orthorhombic Sr2AgSn3 (space group No. 69) / r²SCAN / mean interband ε2 from 800 to 2500 nm: 16
tetragonal Ba2Au3AlGe4 (space group No. 115) / r²SCAN / mean interband ε2 from 800 to 2500 nm: 26
monoclinic Sc4SnSbTe2 (space group No. 10) / r2SCAN+rVV10 / mean interband ε2 from 800 to 2500 nm: 10
hexagonal TaNi6Ga (space group No. 187) / r²SCAN / mean interband ε2 from 800 to 2500 nm: 50
SrAuAl (space group P4/nmm) / r²SCAN / mean interband ε2 from 800 to 2500 nm: 14
LaNb2Os2 (space group I4/mmm) / r²SCAN / mean interband ε2 from 800 to 2500 nm: 29
ScPd3Ga (space group Cmcm) / r²SCAN / mean interband ε2 from 800 to 2500 nm: 29
tetragonal La2Ru (space group No. 136) / r²SCAN / mean interband ε2 from 800 to 2500 nm: 39
rhombohedral PaVCo2H6 (space group No. 166) / r²SCAN / mean interband ε2 from 800 to 2500 nm: 19
tetragonal Mg4Ga2N (space group No. 141) / r²SCAN / mean interband ε2 from 800 to 2500 nm: 16
orthorhombic Ru5PdAl6 (space group No. 71) / r²SCAN / mean interband ε2 from 800 to 2500 nm: 18
tetragonal Y2Rh3IrP4 (space group No. 115) / r²SCAN / mean interband ε2 from 800 to 2500 nm: 23
tetragonal Hf5NbRu4 (space group No. 123) / r²SCAN / mean interband ε2 from 800 to 2500 nm: 34
tetragonal Hf5In4Al (space group No. 123) / r²SCAN / mean interband ε2 from 800 to 2500 nm: 23
tetragonal Hf2WPd (space group No. 123) / r²SCAN / mean interband ε2 from 800 to 2500 nm: 34
orthorhombic MoPd (space group No. 51) / r²SCAN / mean interband ε2 from 800 to 2500 nm: 50